Calculated properties

1. Pt4Ti2HfAs4 in I-42m: r²SCAN ΔEf -0.85 eV per atom
2. Zn2HgMgSe4 in I-42m: HSE ΔEf -0.86 eV per atom
3. Pt3STe4Se in R3: r2SCAN+D3(BJ) ΔEf -0.41 eV per atom
4. AlGa2YN4 in I-4: GGA-PBEsol ΔEf -0.93 eV per atom
5. Bi3Cd4Na2K2As in I4mm: PET-OMat-S (machine-learned potential) ΔEf -0.27 eV per atom
6. Co3TaTi4 in P4/mmm: GGA-PBEsol ΔEf -0.30 eV per atom
7. Mg3NBi in Pm-3m: LDA ΔEf -0.68 eV per atom
8. TlLa2O4F in C2/m: GGA-PBEsol ΔEf -2.68 eV per atom
9. Pt2IrCr3Zr6 in Cmmm: GGA-PBEsol (remark: doubtful: it relaxed to a cell whose proportions differ from the given one's by over 8%) ΔEf -0.42 eV per atom
10. IrAsTe in P2_13: LDA ΔEf -0.47 eV per atom
11. RuTaO4 in Cmmm: r²SCAN ΔEf -2.14 eV per atom
12. GaAlAsSb in P3m1: LDA ΔEf -0.25 eV per atom
13. ZrPd2Sn in P63/mmc: GAM ΔEf -0.57 eV per atom
14. RuNb2Ti2 in R-3m: SCAN+rVV10 ΔEf -0.26 eV per atom
15. NbTa5Si4 in P4/m: optB88-vdW ΔEf -0.47 eV per atom
16. Ta2TiCN2 in P-3m1: OFR2 ΔEf -1.26 eV per atom